Calculated properties

1. CaFe2O4-type BaGd2O4, at a temperature of 300 K: r²SCAN median group velocity vg of the heat carriers in the direction of maximum thermal conductivity 1.9 km/s, median heat-carrier lifetime in the most thermally conductive direction 6.0 ps
2. Sc2GeSe4 (Fd-3m): r2SCAN+rVV10 cell volume per atom 25 Å^3/atom
3. Sc4SbN3 (P6_3/mmc), at a temperature of 600 K: r²SCAN cutoff frequency for 50% of the phonon heat transport in 100 nm grains 150 1/cm, cutoff frequency for 90% of the phonon heat transport in 100 nm grains 276 1/cm
4. SrSnTa2O7 (I-4m2): r2SCAN + spin-orbit coupling (remark: The undoped crystal's own electrons and holes change the coefficient by 10 μV/K or more up to 10¹⁸ per cm³ at 600 K and up to 10¹⁹ at 900 K, and the second set's often at heavier doping and lower temperature too. Those values, of which some even have their sign reversed, hang on the gap, and on giving electrons and holes the same relaxation time. r2SCAN usually makes a gap too narrow. HSE06 gives these bands a gap of 1.33 eV) thermopower S (undoped, a direction, 600 K) -305 uV/K, thermopower S (undoped, a direction, 900 K) -228 uV/K, Seebeck coefficient along c at zero doping and T = 600 K -334 uV/K, Seebeck coefficient along c at zero doping and T = 900 K -70 uV/K
5. Mg3Ta2O8 (Cmce), at a temperature of 300 K: r²SCAN lattice thermal conductivity κL 8.4 W/(m K), lattice contribution to thermal conductivity in the isotopically pure limit 8.4 W/(m K), lattice thermal conductivity at a grain size of 100 nm 4.7 W/(m K), phonon thermal diffusivity Dph 3.3 mm²/s, volumetric heat capacity at constant volume 2.55 MJ/(m³ K), anharmonic phonon linewidth as a percentage of phonon frequency (weighted by heat capacity) 1.9
6. magnesium indium selenide (R-3m), at a temperature of 300 K: r2SCAN+rVV10 single-grain lattice thermal conductivity κl (a axis, 100 nm grain) 5.7 W/(m K), b-axis κph within one 100 nm crystallite 5.7 W/(m K), c-axis lattice thermal conductivity of a single 100 nm grain 0.70 W/(m K)
7. Ag2ZnSiS4 (Pmn2_1): r²SCAN one-dimensional rms displacement of Ag atoms at 298 K 0.166 Å, one-dimensional rms displacement of Zn atoms at 298 K 0.121 Å, one-dimensional rms displacement of Si atoms at 298 K 0.095 Å, one-dimensional rms displacement of S atoms at 298 K 0.110 Å
8. Zn2OS (I-42d): r2SCAN + spin-orbit coupling intrinsic electrical conductivity in the a direction divided by the relaxation time at 900 K 0.00016 ×10¹⁸ per Ω m s, intrinsic c-axis conductivity normalised by the relaxation time τ at 900 K 0.00017 ×10¹⁸ per Ω m s